First-principles data

PET-OMat-S (machine-learned potential) run on Pt5CdSi (P4/mmm) finished: lowest zone-center optical phonon frequency (negative if imaginary) = 55.02 cm⁻¹
PBEsol run on HfPdFeGa (F-43m, #216) (remark: not the ground state) finished: lowest zone-center optical phonon frequency (negative if imaginary) = 167.1 cm⁻¹
MACE-MPA-0 (machine-learned potential) run on SrMgO₄ (C2, #5) finished: lowest zone-center optical phonon frequency (negative if imaginary) = 128.6 cm⁻¹
rev-vdW-DF2 run on LiO₂F (P4₂/ncm, #138) finished: lowest zone-center optical phonon frequency (negative if imaginary) = -30.50 cm⁻¹
PET-OMat-S (machine-learned potential) run on Zr₄VC₄ (I4/m, #87) finished: lowest zone-center optical phonon frequency (negative if imaginary) = 199.7 cm⁻¹
PET-OMat-S (machine-learned potential) run on Mo2Fe3Al (P4/mmm) finished: lowest zone-center optical phonon frequency (negative if imaginary) = 113.3 cm⁻¹
rVV10 run on Co₃FeSe₄S₄ (C2/m, #12) finished: lowest zone-center optical phonon frequency (negative if imaginary) = -95.41 cm⁻¹
rVV10 run on CO₂ phase III, under 4 GPa pressure finished: lowest zone-center optical phonon frequency (negative if imaginary) = 87.66 cm⁻¹
PET-OMat-S (machine-learned potential) run on Zr12Al5GaN6 (P-62m) finished: lowest zone-center optical phonon frequency (negative if imaginary) = 63.18 cm⁻¹
PBEsol run on CoPt₄Zn (P4/mmm, #123) finished: lowest zone-center optical phonon frequency (negative if imaginary) = 61.39 cm⁻¹
r2SCAN+D3(BJ) run on XeF₄ (I4/m, #87), under 2 GPa pressure finished: lowest zone-center optical phonon frequency (negative if imaginary) = 167.7 cm⁻¹
MACE-MPA-0 (machine-learned potential) run on Ba₄Al₂Ge₂AsP (Pm, #6) (remark: doubtful: it relaxed to a cell whose proportions differ from the given one's by over 8%) finished: lowest zone-center optical phonon frequency (negative if imaginary) = 36.47 cm⁻¹
PET-OMat-S (machine-learned potential) run on YVNi₄ (F-43m, #216) (remark: not the ground state) finished: lowest zone-center optical phonon frequency (negative if imaginary) = 100.2 cm⁻¹
PET-OMAD-S (machine-learned potential) run on CsAgCdS₂ (P2/c, #13) finished: lowest zone-center optical phonon frequency (negative if imaginary) = 30.07 cm⁻¹
SevenNet-l3i5 (machine-learned potential) run on LaCoIn₄ (Cmcm, #63) finished: lowest zone-center optical phonon frequency (negative if imaginary) = 42.73 cm⁻¹
SevenNet-0+D3(BJ) (machine-learned potential) run on Ba₅Bi₂OTe (P4/mmm, #123) finished: lowest zone-center optical phonon frequency (negative if imaginary) = -121.3 cm⁻¹
SevenNet-l3i5 (machine-learned potential) run on BaSeCl (C2/m, #12) finished: lowest zone-center optical phonon frequency (negative if imaginary) = 41.26 cm⁻¹
PET-OMAD-S (machine-learned potential) run on YAu₄Cu₂ (I4/mmm, #139) finished: lowest zone-center optical phonon frequency (negative if imaginary) = 40.87 cm⁻¹
r²SCAN run on SrBa₂PbTe₄ (P2/m, #10) finished: lowest zone-center optical phonon frequency (negative if imaginary) = 32.88 cm⁻¹
PBEsol run on Ta₂W₂Cu (I4/mmm, #139) finished: lowest zone-center optical phonon frequency (negative if imaginary) = 100.9 cm⁻¹
MACE-MPA-0 (machine-learned potential) run on MgIr₂S₆ (Cmmm, #65) finished: lowest zone-center optical phonon frequency (negative if imaginary) = -63.28 cm⁻¹
PET-OMat-S (machine-learned potential) run on ScIrAl (P-62m, #189) (remark: doubtful: it relaxed to a cell whose proportions differ from the given one's by over 8%) finished: lowest zone-center optical phonon frequency (negative if imaginary) = 71.66 cm⁻¹
PBEsol run on Mg₄LaGe₃ (P4/mmm, #123) finished: lowest zone-center optical phonon frequency (negative if imaginary) = 68.29 cm⁻¹
PET-OMat-S (machine-learned potential) run on Sc2Co3Al (P63/mmc) finished: lowest zone-center optical phonon frequency (negative if imaginary) = 97.70 cm⁻¹